Simulation summary

When interstitial H near the interface of Al2O3 on Ge(001) (2.2 Å into the amorphous Al2O3 from interface 2, the lower (001) face of Ge against Al2O3, bonded to 1 O at charge +1, bonded to 1 O at charge -1) is calculated with hybrid DFT (HSE06) (remark: one site in one model; a metastable level; the H stays a proton, with its electrons on the stack's own atoms; this method missed its lab check; includes rebonding), the mass-weighted atomic displacement on charge capture or emission, ΔQ (0/-1) is 12.3 amu^½ Å. When the bound S–vacancy pair, with the vacancy on the V site, in hexagonal VSi2 in #180 (S coordination: 6 Si + 1 V, vacancy E_f included, S ref.: H2S with H2 evolved, V ref.: pure element) is calculated with DFT (r2SCAN) (remark: not checked against measurements), the solution energy without ZPE correction is 5.29 eV and the E_sol (with ZPE) is 5.21 eV. When an O atom (bonded to 1 In and 3 Zn; to 2 In and 2 Zn without the defect; 2.64 Å from the defect) at interstitial H (charge -1; as a hydroxyl; nearest metals Zn at 2.2 Å, Zn at 2.4 Å, Zn at 2.5 Å, In at 2.7 Å and In at 2.7 Å) in amorphous InZnO_x (In/Zn = 1/2) is calculated with DFT (r2SCAN) (remark: not checked against measurements; a learned potential made the glass; metals trap two of the electrons, and in HSE06 such forms are almost never as stable as charge +1; includes a lasting rearrangement of the glass; without the cell's charged background, about 0.2 eV higher per unit of positive charge; with the core hole its sign may differ), the initial-state O 1s binding energy relative to the average for oxygen in the defect-free film is -0.64 eV and the initial-state chemical shift of the O 1s XPS binding energy from the same atom's defect-free value is -0.45 eV. We ran ωB97M-V/SMD//B3LYP-D4 on aqueous Si–N bond cleavage in Si(NHSiH3)(NH2)2-NH2 (Si3N4 cluster model) by H2O with the assistance of NH3 (explicit solvation by 3 further H2O, 1 mol dm⁻³ etchant, by an associative mechanism) (remark: this method missed its lab check) and found that its reactant complex (RC) electronic energy relative to infinitely separated reactants is -40.7 kJ/mol, its electronic energy of TS1 (Si–O bond formation and H transfer) relative to the separated reactants is -5.0 kJ/mol, its electronic energy of intermediate 1 (adduct) referenced to the infinitely separated reactants is -16.7 kJ/mol, its relative electronic energy of TS2 (H transfer, separated reactants as zero) is -5.0 kJ/mol, its Eel(INT2, adduct) − Eel(separated reactants) is -72.3 kJ/mol and its third-intermediate (adduct) electronic energy relative to the reactants at infinite separation is -77.9 kJ/mol. When a Ga atom (bonded to 4 O; 3.83 Å from the defect) at interstitial H (charge -1; as H on metal; nearest metals Ga at 1.5 Å, Ga at 2.5 Å, Ga at 2.8 Å, Ga at 3.0 Å and Ga at 3.1 Å) in amorphous GaZnO_x (Ga/Zn = 2/1) is calculated with LAK on r2SCAN geometries (remark: such values missed their lab check; a learned potential made the glass; usually not the lowest form at this charge), the ⁷¹Ga quadrupolar coupling constant C_Q is 15.5 MHz. When near-interface V_Al, SiO2 on the polar faces of Al0.25Ga0.75N (5.9 Å into the Al0.25Ga0.75N from interface 1, the metal face, (0001), of Al0.25Ga0.75N against SiO2, at a site bonded to 4 N, Fermi level at the VBM of Al0.25Ga0.75N, against fcc Al) is calculated with HISS (remark: one site in one model; not converged with the cell's size; an unsure charge correction; a hybrid's energy for a metal is a doubtful reference; not checked against measurements), the formation energy for a defect charge of -2 is 13.04 eV and the formation energy for a defect charge of -3 is 15.67 eV. When the Mn_Si substitutional defect at the (111) twin boundary of MnP-type NiSi (0.88 solute atoms/nm²) is calculated with r2SCAN + Landauer transport (remark: this method missed its lab check on pure metals' clean boundaries; the solute hardly binds there; the solute's site lies off the boundary plane; what a magnetic solute adds depends strongly on the functional; may not be converged), the segregation-induced change in GB specific resistance is 0.040 fΩ m², the RA is 1.59 fΩ m², the mean electron reflectivity is 49.3 % and the area-normalized Landauer conductance is 0.3103 ×10¹⁵ S/m². When an ordered monolayer of the aminosilane C12H29NSi (O-H* + R-SiMe2(NMe2) → O-SiMe2R* + HNMe2, R = octyl) on hydroxylated wurtzite ZnO(0001), with 5.6 bridging OH per nm² is calculated with r2SCAN+rVV10 on rev-vdW-DF2 geometries (remark: this kind of calculation missed its lab check; the polar slab has an unscreened field), the surface density that minimises the energy per molecule, of the two values 2.22 and 2.77 is 2.22 molecules/nm². When the gas-phase ligand exchange TaH2I3 + SiH4 → TaH3I2 + SiH3I is calculated with PW6B95-D3(BJ)//ωB97X-D3(BJ) (remark: not checked against measurements), the ΔrH(298 K) is 86.6 kJ/mol. We ran r2SCAN+rVV10//rev-vdW-DF2 on SiH2Cl2 adsorbed on Ni-terminated δ-Ni2Si(100) (axes b < a < c) precovered with 22.9 Ni per nm² (cell cross-section 1.05 nm^2) (remark: the same calculation in rev-vdW-DF2 missed its lab check on clean surfaces; may include the slab's own magnetism; an adsorbed state may be short-lived; it may split as it lands; it binds differently on the clean surface) and found that its adsorption energy penalty vs. the clean surface (positive = weaker binding) is 1.02 eV. We ran DFT (r2SCAN) on a Zn atom (bonded to 4 O; 2.78 Å from the defect) at interstitial H (charge -1; as a hydroxyl; nearest metals Zn at 2.6 Å, Ga at 2.6 Å, Zn at 2.7 Å, Zn at 2.8 Å and Ga at 2.9 Å) in amorphous GaZnO_x (Ga/Zn = 1/1) (remark: such values missed their lab check; a learned potential made the glass; metals trap two of the electrons; the sign means little, as η is near 1) and found that its C_Q(⁶⁷Zn) is 28.7 MHz and its EFG tensor asymmetry is 0.91. We ran r2SCAN ΔSCF on r2SCAN+rVV10 geometries on an N atom (bonded to 2 C and Hf; N-C 1.45 to 1.46 Å, N-Hf 2.06 Å) of intact adsorbed Hf(NEtMe)4 on clean Cu(111) (areal coverage of 0.67 per square nanometer) (remark: not checked against measurements) and found that its initial-state part of the N 1s shift (relative to N bonded to 2 C and Hf in gaseous Hf(NEtMe)4, after adding the adsorbate-free surface's work function) is 1.48 eV. We ran DD-r2SCAN on a defect pair of a substitutional lanthanum impurity at the zirconium site and a substitutional lanthanum impurity at the hafnium site in ordered Hf0.5Zr0.5O2 in #7 (atomically ordered alloy, global-minimum geometry for each charge state q) (remark: not checked against measurements) and found that its lowest principal value of the force dipole tensor at defect charge q = 0 (positive when it dilates the crystal) is 32.3 eV, its median of the three elastic dipole tensor eigenvalues for the defect with charge 0 (positive when the crystal tends to expand) is 41.8 eV and its largest eigenvalue of the defect force-dipole tensor at charge 0 (positive when the defect expands the lattice) is 49.5 eV. When an adatom of Ni on free-standing pentagonal monolayer PdS2 is calculated with dielectric-dependent range-separated hybrid r2SCAN, the favoured charge state q for EF in the middle of the gap is 0.00 e, the stable charge state, max. is 0.00 e and the most negative stable charge state is -1 e. We ran DFT (r2SCAN) on a defect pair of an arsenic vacancy and a substitutional nitrogen impurity at the arsenic site in ZB GaAs (charge +1, C1 symmetry, local vibrational mode: the 3rd highest of 3) (remark: the cell may be too small) and found that its harmonic vibrational frequency is 407 cm⁻¹, its vibrational wavenumber in the harmonic approximation using a cell with 64 sites and a single k point is 398 cm⁻¹ and its harmonic vibrational frequency with the defect's ¹⁴N replaced by ¹⁵N is 394 cm⁻¹. We ran LAK on r2SCAN geometries on an O atom (bonded to 2 In and 2 Ga at 1.89 to 2.22 Å) in amorphous InGaO_x (In/Ga = 1/1) (melt-quench model no. 7, without defects) (remark: such values missed their lab check; a learned potential made the glass) and found that its nuclear quadrupole coupling constant C_Q of ¹⁷O is -1.67 MHz. We ran DFT (r2SCAN) on an extra Sb atom in amorphous Si3N4 (charge 0, mean over cells' lowest sites) (remark: not checked against measurements; a learned potential made the glass; charge or spin leaves the guest in some cells; the guest binds to a flaw of the glass in some cells) and found that its insertion energy relative to an isolated Sb atom is 0.66 eV. When a defect pair of a hydrogen interstitial and a substitutional nitrogen impurity at the oxygen site in hexagonal La2O3 in #164 (charge +1, spin 1/2, on the O site with 6 La at a mean 2.73 Å, about C1 symmetry, nucleus: La with 6 O at 2.28 to 2.69 Å, 1 H at 2.52 Å and 1 N at 2.91 Å, 2.91 Å from the atom with the most spin) is calculated with PBEsol on HSE06 geometries (remark: this charge is never the stable one; another electronic state than HSE06's), the net unpaired spin inside the atomic Voronoi polyhedron is 0.003 electrons. When a bcc Mo bicrystal with As at its Σ3 (110) twist boundary (solute at its minimum-energy site, area per solute 0.84 nm²) is calculated with DFT (r2SCAN), the solute-to-nearest-Mo distance for the As solute is 2.67 Å, the Bader charge of the As solute is -0.86 e and the As solute Voronoi volume is 15.8 Å³. When the reaction Si-O + HCl → Si-Cl + H-O of one molecule with one Si-O bond in non-crystalline SiO2 of normal mass density from a bond-switching simulation (one representative site, d(Si–O) = 1.62 Å, ∠Si–O–Si = 156°, attacked Si bound to 4 O, leaving O to 2 Si) is calculated with rev-vdW-DF2 on r2SCAN+rVV10 geometries (remark: the same calculation in r2SCAN+rVV10 missed its lab check on reaction energies; the glass is a bond-switching model; the attacked bond doesn't fully break), the energy of reaction from the separated gas molecule and glass, negative when energetically favored is 1.25 eV. When the conversion of adsorbed Al(C2H5)2 and adsorbed NiCl2 into adsorbed Al(C2H5)2Cl and adsorbed NiCl on Al-terminated NiAl(100) is calculated with rev-vdW-DF2 (remark: this method puts whole depositions too far uphill), the ΔE_rxn (species adsorbed separately) is 0.10 eV. When a Zn atom (bonded to 4 O; 2.59 Å from the defect) at interstitial H (charge -1; as H on metal; nearest metals Ga at 1.8 Å, In at 2.1 Å, Ga at 2.5 Å, Zn at 2.6 Å and Ga at 2.6 Å) in amorphous In-Ga-Zn-O (In:Ga:Zn = 1:3:2) is calculated with LAK on r2SCAN geometries (remark: such values missed their lab check; a learned potential made the glass; usually not the lowest form at this charge), the C_Q(⁶⁷Zn) is 14.9 MHz. We ran DFT (r2SCAN) on V_Ga + H near the Al2O3/GaN(0001) interface (0.8 Å into the GaN from its (0001) gallium-face interface with Al2O3 (interface 1)) (remark: one site in one model; includes a wider rearrangement of the stack; not checked against measurements) and found that its energy released on binding a free H atom, with the defect in charge state -2 both before and after is 4.79 eV and its Eb vs. free H atom (EF = Ec of GaN, > 0 if bound) is 4.10 eV. When a defect pair of a hydrogen interstitial and a substitutional nitrogen impurity at the oxygen site in ferroelectric orthorhombic HfO2 (charge -1, spin 1/2, on the O site with 3 Hf at a mean 2.10 Å, about C1 symmetry, nucleus: Hf with 6 O at 2.03 to 2.25 Å and 1 N at 2.17 Å, 3.53 Å from the atom with the most spin) is calculated with r2SCAN on HSE06 geometries (remark: hardly checked against measurements for such a metal; this charge is never the stable one; the electron may be partly the host's own; the orbital term is left out, and may be large; the isotropic part lacks core polarization), the Hf-177 isotropic HFCC is 15.5 MHz and the axial part (A∥ − A_iso)/2 of the ¹⁷⁷Hf hyperfine tensor is 0.37 MHz.